DFT results

When La-site vanadium in hexagonal La<sub>2</sub>O<sub>3</sub> [P-3m1, trigonal] (charge 0, spin 1, about C3v symmetry, nucleus: V with 4 O at 1.91 to 1.97 Å, part of the defect and with the most spin) is calculated with PBEsol on HSE06 geometries (remark: transition-metal guests' couplings missed their lab check; the orbital term is left out, and may be large), the ⁵¹V isotropic HFCC is -107 MHz and the A<sub>dip</sub>(⁵¹V) (A<sub>∥</sub> = A<sub>iso</sub> + 2A_dip) is 45.4 MHz.